DFT results

| Formula | Space group | Theory | Remark | Result |
|---|---|---|---|---|
| orthorhombic Be3 S1 Se2 | Cmc2_1, No. 36 | r²SCAN+rVV10 | - | volume 16.1 Å³/atom |
| monoclinic Cu1 Mg1 Na1 S4 Sn1 | Pc, No. 7 | HSE06 | - | magnetization M 0.00 Bohr magnetons per atom |
| triclinic Ca2 O9 Ti5 | P-1, No. 2 | r²SCAN+U | - | formation energy -3.17 eV atom⁻¹ |
| Ba4Ti4Ge5O22 | C2/m | HSE06 | - | calculated E_gap 4.04 eV |
| tetragonal Al1 Au2 Si1 Th1 (112) surface | P4/nmm, No. 129 | r²SCAN | on (112), nearest to Au and Th | kinetic barrier to dissociation of surface-bound NH3 with the r2SCAN meta-GGA 1.03 eV; DFT-r2SCAN transition-state energy for bond cleavage in NH3 -0.21 eV; r²SCAN co-adsorption energy of adjacent NH3 fragments -0.73 eV |
| orthorhombic Ag1 Se2 Y1 (100) surface | Pnma, No. 62 | r²SCAN | - | surface energy 0.47 J m-2 |
| orthorhombic O1 Re1 Ti3 | Cmcm, No. 63 | r²SCAN | - | volume 13.7 Å³/atom |
| triclinic Ge1 O5 Sc2 | P-1, No. 2 | r²SCAN | - | formation energy -3.10 eV atom⁻¹ |
| tetragonal Co7 F16 Na1 | I422, No. 97 | r²SCAN+U | - | volume 10.7 Å³/atom |
| triclinic F8 Fe8 Mg3 O32 S8 Ti1 | P1, No. 1 | r²SCAN+U | - | volume 12.2 Å³/atom |
| orthorhombic Au1 Pd5 Sn2 | Pbam, No. 55 | r²SCAN | - | crystallographic density Dx 12.23 g/cm3; energy relative to competing phases 15 meV/atom; cohesive energy 4.24 eV atom⁻¹; electronic density of states at the Fermi level N(EF) 0.40 per eV per atom |
| monoclinic Bi1 Ca1 O6 V1 Zn1 (100) surface | P2_1/m, No. 11 | r²SCAN | - | surface energy 0.77 J m-2 |